{"compound": "Zr₃Se₇", "space_group": "C2/m, No. 12", "method": "r²SCAN+rVV10", "mass density [g/cm³]": 5.26, "cohesive energy per atom [eV/atom]": 5.11}
{"compound": "HgMn₄Te₄", "space_group": "I4/mmm, No. 139", "method": "HSE", "magnetic moment per atom [Bohr magnetons per atom]": 0.00}
{"compound": "Zr₂GeO₆", "space_group": "C2/c, No. 15", "method": "r²SCAN", "ΔHf [eV/atom]": -3.08}
{"compound": "RbNaLiMn₃P₃", "space_group": "P4mm, No. 99", "method": "derived from the RPA on the spins' coupling (on r²SCAN+U's orbitals)", "energy gain of the best antiparallel spin arrangement over parallel alignment in the random phase approximation [meV per magnetic atom]": 438}
{"compound": "Zr₂FeNi", "space_group": "Pmma, No. 51", "method": "r²SCAN", "remark": "the magnetic order is undecided", "magnetic moment per atom [Bohr magnetons per atom]": 0.38}
{"compound": "Sc₅C₂", "space_group": "R3̄m, No. 166", "method": "r²SCAN", "volume per atom [Å³ per atom]": 18.8}
{"compound": "Fe₂AlC", "space_group": "R3̄m, No. 166", "system": "double counting: fixed, bands: r2scan, kelvin: 600", "method": "r²SCAN+DMFT at 600 K with a fixed double counting, paramagnetic", "Eg (DMFT, paramagnetic) [eV]": 0.0, "maximum single-axis long-lived local moment of the paramagnetic phase from DMFT [μ_B]": 0.57, "largest DMFT instantaneous local moment m_inst along the spin quantisation axis [μ_B]": 1.77}
{"compound": "(110) Li₃In₃Sn₅ surface", "space_group": "P4̄3m, No. 215", "method": "r²SCAN", "surface energy σ [J/m^2]": 0.55}
{"compound": "(101̄7) W₂Re₁₀C₇ surface", "space_group": "R3̄m, No. 166", "method": "r²SCAN", "E_vac − EF [eV]": 4.89}
{"compound": "WCo₆Si", "space_group": "P6̄m2, No. 187", "method": "r²SCAN", "remark": "the magnetic order is undecided", "magnetic moment per atom [Bohr magnetons per atom]": 0.71}
{"compound": "Rh₂Si₂Se", "space_group": "P1̄, No. 2", "method": "r²SCAN+rVV10", "mass density [g/cm³]": 6.47, "signed distance to the hull of all other phases (positive above) [meV per atom]": 82, "cohesive energy per atom [eV/atom]": 5.46, "N(EF) [per eV per atom]": 0.25}
{"compound": "NbO(PO4)", "space_group": "I-4m2", "method": "DD-RSH-CAM with spin-orbit coupling", "calculated minimum direct energy gap less the fundamental gap with the dielectric-dependent range-separated hybrid DD-RSH-CAM [eV]": 0.46}